Computed values

Formula, System, Functional, Remark, Result
the gas-phase abstraction Ti(N(CH3)2)2Cl2 + H → Ti(N(CH3)2)2Cl + HCl, -, PBE0-D3(BJ)//ωB97X-D3(BJ), the same calculation in ωB97M-V missed its lab check on transition metals' reaction enthalpies, enthalpy change from reactants to products at 298 K 8.5 kJ/mol
gas-phase abstraction Rh(MeCp)(chd) + O → Rh(cyclo[CH2CHCHCHCHCH])(MeCp) + OH, "chd: 1,3-cyclohexadiene", r²SCAN-D4//ωB97X-D3(BJ), the same calculation in ωB97M-V missed its lab check on transition metals' reaction enthalpies, enthalpy change from reactants to products at 298 K -100.4 kJ/mol
gas-phase conversion of Ga(CH3)3 to Ga(CH3)2(PH2) via protonolysis by PH3 with release of CH4, -, PW6B95-D3(BJ)//ωB97X-D3(BJ), -, enthalpy change from reactants to products at 298 K -65.0 kJ/mol
gas-phase conversion of WCl6 to W(OOH)Cl5 via protonolysis by H2O2 with release of HCl, -, ωB97M-V//ωB97X-D3(BJ), this method missed its lab check on transition metals' reaction enthalpies, "enthalpy change from reactants to products at 298 K -29.3 kJ/mol; reaction Gibbs free energy (T = 100 °C, p = 1 bar) -28.0 kJ/mol; reaction Gibbs free energy (T = 200 °C, p = 1 bar) -27.8 kJ/mol; reaction Gibbs free energy (T = 300 °C, p = 1 bar) -27.7 kJ/mol; reaction Gibbs free energy (T = 400 °C, p = 1 bar) -27.7 kJ/mol"
the gas-phase protolysis Rh(CH2CHCHCH2)Cp + PH3 → Rh(CH2CHCHCH2)(PH2) + CpH, -, CCSD(T)//ωB97X-D3(BJ), the same calculation in ωB97M-V missed its lab check on transition metals' reaction enthalpies, enthalpy change from reactants to products at 298 K 185.9 kJ/mol
gas-phase reaction IrCl3 → IrCl2 + Cl, -, rev-vdW-DF2//PBE0-D3(BJ), not checked against measurements; spin-orbit coupling is treated only roughly, molar enthalpy of reaction at 298 K 286.3 kJ/mol
gas-phase conversion of MoO2BrI to MoO2I2 via protonolysis by HI with release of HBr, -, ωB97M-V//ωB97X-D3(BJ), this method missed its lab check on transition metals' reaction enthalpies, "enthalpy change from reactants to products at 298 K 5.8 kJ/mol; reaction Gibbs free energy (T = 100 °C, p = 1 bar) 8.3 kJ/mol; reaction Gibbs free energy (T = 200 °C, p = 1 bar) 9.0 kJ/mol; reaction Gibbs free energy (T = 300 °C, p = 1 bar) 9.7 kJ/mol; reaction Gibbs free energy (T = 400 °C, p = 1 bar) 10.4 kJ/mol"
gas-phase conversion of BCl3 to BCl2PH2 via protonolysis by PH3 with release of HCl, -, CCSD(T)//ωB97X-D3(BJ), -, enthalpy change from reactants to products at 298 K 57.2 kJ/mol